Computed values

MgRhGa [No. 187] by r2SCAN → resistivity times mean free path along worst axis 26.0 ×10⁻¹⁶ Ω m²
Ca₂Pt₄InSb₃ [No. 115] by r2SCAN → resistivity times mean free path along worst axis 18.3 ×10⁻¹⁶ Ω m²
Sc₂PtGe [No. 11] by r2SCAN → resistivity times mean free path along worst axis 294 ×10⁻¹⁶ Ω m²
Ta₅W₄Ru [No. 123] by r2SCAN → resistivity times mean free path along worst axis 18.0 ×10⁻¹⁶ Ω m²
YSc₂AlO [No. 123] by r2SCAN → resistivity times mean free path along worst axis 12.9 ×10⁻¹⁶ Ω m²
ordered Mg₁.₅Zn₁.₅Ga₄ [No. 71] by r2SCAN → resistivity times mean free path along worst axis 13.9 ×10⁻¹⁶ Ω m²
CaSc₂Ga₄ [No. 71] by r2SCAN → resistivity times mean free path along worst axis 35.4 ×10⁻¹⁶ Ω m²
MgTi2FeIr2Ga2 [P-4m2] by r2SCAN → resistivity times mean free path along worst axis 24.4 ×10⁻¹⁶ Ω m²
La₄BiAs₃ [No. 47] by r²SCAN+rVV10 → resistivity times mean free path along worst axis 510 ×10⁻¹⁶ Ω m²
La₄ZnIn₃ [No. 123] by r2SCAN → resistivity times mean free path along worst axis 27.6 ×10⁻¹⁶ Ω m²
Y3Ga2Si3 [Cmcm] by r2SCAN → resistivity times mean free path along worst axis 34.1 ×10⁻¹⁶ Ω m²
PbAcAg₂F₈ [No. 2] by r2SCAN → resistivity times mean free path along worst axis 204 ×10⁻¹⁶ Ω m², spin polarisation of current -100 %